- vacancy-ordered double perovskite TiRb2Cl6: DFT (PBEsol) wavenumber of the lowest-lying optical phonon at the Brillouin zone centre (negative if imaginary) 42.80 1/cm, orientationally averaged electronic relative permittivity ε_r,∞ 3.438, isotropically averaged refractive index n(λ → ∞) 1.854, extraordinary minus ordinary refractive index 0.000
- ordered Ta0.5Nb0.5Pt (space group C2/m), biaxially strained by +2.4% in the (001) plane, cell otherwise fixed: r2SCAN meta-GGA wavenumber of the lowest-lying optical phonon at the Brillouin zone centre (negative if imaginary) 49.48 1/cm